C15 ytterbium dialuminide was studied in BLYP, where its atomic volume equals 21 Å3/atom.

Within HSE06 hybrid DFT, orthorhombic silicon(IV) sulfide is found to have a calculated band gap of 4.3 eV.